Calculations on WNb (Cmmm, orthorhombic) (using the WMo cell parameters) with DFT-PBEsol yield an average nearest-neighbour interatomic distance of 2.716 Å and an average distance from the Nb site to its 8 nearest neighbors of 2.721 Å. Calculations on V2SeO4F2 (Imma) with DFT-r2SCAN yield a calculated band gap on the k-point mesh, which may exceed the true gap (0 if below 0.1 eV) of 0.58 eV. Calculations on defect chalcopyrite ZnGa₂S₄ (+0.5% uniaxial strain parallel to [100]) with DFT-r2SCAN yield an atomic volume of 20.9 Å³/atom. Calculations on Sr₃Ru₂SnO₉ (Cmmm, orthorhombic) (-0.75% biaxial strain parallel to (001)) with DFT-PBEsol yield an average DOS within approximately ±0.4 eV of the Fermi level of 0.349 states/eV per atom, a degree of spin polarisation around EF of -11.38 % and a maximum spin magnetic moment on a single atom of 1.336 μB. With DFT-PBEsol, we obtain for Cs₃Cu₈Se₆ (C2/m, monoclinic) (+0.5% biaxial strain parallel to (001)) a distance from Cu to its farthest first-shell neighbor of 3.015 Å and a strain component in the direction normal to (001) of -0.275 %. With DFT-PBEsol, we obtain for Pd₃Fe (R3̄m, rhombohedral) an atomic volume of 14.0 Å³/atom. With DFT-PBE, we obtain for Sn4SSeTe2 (P2/m) (-3% biaxial strain in the (001) plane) a strain energy Es of 11.89 meV per atom and a mean biaxial stress (tension positive) of -2.099 GPa. Calculations on anyuiite (Pb₂Au) with DFT-PBEsol yield an average DOS within approximately ±0.2 eV of the Fermi level of 0.345 states/eV per atom.